We ran LAK on r²SCAN geometries on an In atom (bonded to 5 O; 3.86 Å from the defect) at an O vacancy (charge 0; the missing O was bonded to 1 In, 1 Ga and 1 Zn; nearest metals Zn at 1.6 Å, Ga at 1.9 Å, In at 1.9 Å, Ga at 2.6 Å and Ga at 3.0 Å) in a-InGaZnO4 (remark: such values missed their lab check, which had only other elements; a learned potential made the glass) and found that its ¹¹⁵In C_Q is 348 MHz.

We ran r²SCAN with semicore states on an In atom (bonded to 6 O at 2.09 to 2.44 Å) in a-In2O3 (defect-free, melt-quenched sample 4) (remark: such values missed their lab check, which had only other elements; a learned potential made the glass) and found that its ¹¹⁵In C_Q is 236 MHz.

We ran LAK on r²SCAN geometries on an In atom (bonded to 6 O; 2.82 Å from the defect) at interstitial H (charge -1; as H on metal; nearest metals In at 1.8 Å, In at 2.1 Å, In at 2.8 Å, In at 2.8 Å and In at 2.8 Å) in amorphous In-Ga-Zn oxide (In:Ga:Zn = 10:1:1) (remark: such values missed their lab check, which had only other elements; a learned potential made the glass; usually not the lowest form at this charge) and found that its ¹¹⁵In C_Q is 126 MHz.

We ran r2SCAN on an In atom (bonded to 6 O at 2.12 to 2.28 Å) in amorphous mixed oxide of indium, gallium and zinc in the atomic proportions 3:1:2 (defect-free, melt-quenched sample 5) (remark: such values missed their lab check, which had only other elements; a learned potential made the glass) and found that its ¹¹⁵In C_Q is -104 MHz and its EFG asymmetry parameter η is 0.83.

We ran r2SCAN on an In atom (bonded to 6 O at 2.11 to 2.38 Å) in amorphous In-Ga-Zn oxide (In:Ga:Zn = 2:1:2) (defect-free, quenched sample 2) (remark: such values missed their lab check, which had only other elements; a learned potential made the glass) and found that its ¹¹⁵In C_Q is 146 MHz and its EFG asymmetry parameter η is 0.66.

When an In atom (bonded to 5 O; to 6 O without the defect; 3.02 Å from the defect) at interstitial H (charge -1; as H on metal; nearest metals Zn at 1.8 Å, In at 1.8 Å, In at 2.8 Å, Ga at 2.9 Å and In at 3.0 Å) in amorphous mixed oxide of indium, gallium and zinc in the atomic proportions 4:1:1 is calculated with HSE06 on r²SCAN geometries (remark: such values missed their lab check, which had only other elements; a learned potential made the glass; usually not the lowest form at this charge), the ¹¹⁵In C_Q is 243 MHz.

When an In atom (bonded to 5 O and 1 H; to 5 O without the defect; 2.06 Å from the defect) at interstitial H (charge -1; as H on metal; nearest metals In at 1.8 Å, In at 2.1 Å, Ga at 2.9 Å, In at 3.0 Å and Ga at 3.4 Å) in amorphous In-Ga-Zn oxide (In:Ga:Zn = 2:3:1) is calculated with r2SCAN (remark: such values missed their lab check, which had only other elements; a learned potential made the glass; usually not the lowest form at this charge), the ¹¹⁵In C_Q is -239 MHz and the EFG asymmetry parameter η is 0.56.

When an In atom (bonded to 6 O at 2.05 to 2.49 Å) in amorphous In-Ga-Zn oxide (In:Ga:Zn = 2:1:1) (defect-free, quenched sample 2) is calculated with r²SCAN with semicore states (remark: such values missed their lab check, which had only other elements; a learned potential made the glass), the ¹¹⁵In C_Q is -139 MHz.

When an In atom (bonded to 5 O; 2.69 Å from the defect) at interstitial H (charge -1; as a hydroxyl; nearest metals Ga at 2.5 Å, In at 2.7 Å, In at 3.0 Å, In at 3.0 Å and In at 3.3 Å) in amorphous mixed oxide of indium, gallium and zinc in the atomic proportions 3:1:1 is calculated with LAK on r²SCAN geometries (remark: such values missed their lab check, which had only other elements; a learned potential made the glass; it may ionize in a larger cell; metals trap two of the electrons, and in HSE06 such forms are almost never as stable as charge +1; includes a lasting rearrangement of the glass), the ¹¹⁵In C_Q is -239 MHz.

When an In atom (bonded to 6 O at 2.07 to 2.26 Å) in amorphous In-Ga-Zn oxide (In:Ga:Zn = 5:1:3) (defect-free, quenched sample 2) is calculated with LAK on r²SCAN geometries (remark: such values missed their lab check, which had only other elements; a learned potential made the glass), the ¹¹⁵In C_Q is -209 MHz.

When an In atom (bonded to 5 O; 3.97 Å from the defect) at an O vacancy (charge +2; the missing O was bonded to 3 Ga; nearest metals Ga at 1.9 Å, Ga at 1.9 Å, Ga at 2.4 Å, Zn at 2.7 Å and Zn at 3.1 Å) in amorphous In-Ga-Zn oxide (In:Ga:Zn = 1:3:2) is calculated with LAK on r²SCAN geometries (remark: such values missed their lab check, which had only other elements; a learned potential made the glass), the ¹¹⁵In C_Q is -135 MHz.

When an In atom (bonded to 5 O at 2.05 to 2.23 Å) in amorphous mixed oxide of indium, gallium and zinc in the atomic proportions 1:1:4 (defect-free, melt-quenched sample 3) is calculated with r²SCAN with semicore states (remark: such values missed their lab check, which had only other elements; a learned potential made the glass; the sign means little, as η is near 1), the ¹¹⁵In C_Q is 278 MHz.

We ran r²SCAN with semicore states on an In atom (bonded to 6 O at 2.12 to 2.45 Å) in amorphous mixed oxide of indium, gallium and zinc in the atomic proportions 2:2:1 (defect-free, melt-quenched sample 3) (remark: such values missed their lab check, which had only other elements; a learned potential made the glass) and found that its ¹¹⁵In C_Q is 253 MHz.

When an In atom (bonded to 6 O; 2.53 Å from the defect) at interstitial H (charge -1; as a hydroxyl; nearest metals In at 2.2 Å, Zn at 2.4 Å, Zn at 2.5 Å, In at 2.5 Å and In at 2.9 Å) in amorphous In-Ga-Zn oxide (In:Ga:Zn = 5:1:6) is calculated with r2SCAN (remark: such values missed their lab check, which had only other elements; a learned potential made the glass; metals trap two of the electrons, and in HSE06 such forms are almost never as stable as charge +1; includes a lasting rearrangement of the glass), the ¹¹⁵In C_Q is -175 MHz and the EFG asymmetry parameter η is 0.65.

When an In atom (bonded to 6 O at 2.11 to 2.32 Å) in amorphous In-Ga-O with In:Ga = 3:1 (defect-free, melt-quenched sample 4) is calculated with HSE06 on r²SCAN geometries (remark: such values missed their lab check, which had only other elements; a learned potential made the glass), the ¹¹⁵In C_Q is 120 MHz.

When an In atom (bonded to 5 O; 3.09 Å from the defect) at an O vacancy holding one H (charge +1; as H on metal; the missing O was bonded to 1 In and 3 Zn; nearest metals Zn at 1.9 Å, Zn at 2.0 Å, Zn at 2.1 Å, Zn at 2.7 Å and In at 3.0 Å) in amorphous In-Zn-O with In:Zn = 1:1 is calculated with HSE06 on r²SCAN geometries (remark: such values missed their lab check, which had only other elements; a learned potential made the glass; includes a lasting rearrangement of the glass; the sign means little, as η is near 1), the ¹¹⁵In C_Q is 216 MHz.